Computed values

ZrIr [Pnma, #62], (001) facet by r2SCAN meta-GGA → γ_surf 1.85 J/m²
PtTe8 [C2/m, #12], (001) facet by r2SCAN+rVV10 → γ_surf 0.18 J/m²
Zn5In4As4Te5 [Imm2, #44], (100) facet by r2SCAN+rVV10 → γ_surf 0.57 J/m²
HfTi2N3 [C2/c, #15], (13-3) facet by r2SCAN meta-GGA → γ_surf 1.53 J/m²
Cu3Au-type Pt3Sn, (111) facet by GGA-PBEsol → γ_surf 1.48 J/m²
cupric nitrate (Cu(NO3)2) [P4_12_12, #92], (111) facet by r2SCAN+U+rVV10 → γ_surf 0.12 J/m²
CuZnAl [F-43m], (331) surface by r2SCAN meta-GGA → γ_surf 1.09 J/m²
YCu2ScS4 [Pm, #6], (10-1) facet by r2SCAN meta-GGA → γ_surf 0.53 J/m²
Cd4SeS3 [Pmn21], (210) surface by r2SCAN+rVV10 → γ_surf 0.50 J/m²
Zr4Be2Si2C7 [P-3m1], (0001) surface by r2SCAN meta-GGA → γ_surf 1.72 J/m²
(C3AsN3BrF7)(C3AsN3F8)3 [P1], (10-2) surface by r2SCAN+rVV10 → γ_surf 0.11 J/m²
Pd4Pb [I4/m], (110) surface by r2SCAN meta-GGA → γ_surf 1.30 J/m²
SrLaPrCo2ThO8 [Cm, #8], (11-3) facet by r2SCAN meta-GGA → γ_surf 0.91 J/m²
Pd5Sb3 [C2/c, #15], (10-1) facet by r2SCAN meta-GGA → γ_surf 0.71 J/m²
YCu16Zn7AlSi7Te32 [Cm], (010) surface by r2SCAN meta-GGA (remark: may be polar) → γ_surf 0.43 J/m²
TeSe3 [P3_121, #152], (11-20) facet by r2SCAN+rVV10 → γ_surf 0.22 J/m²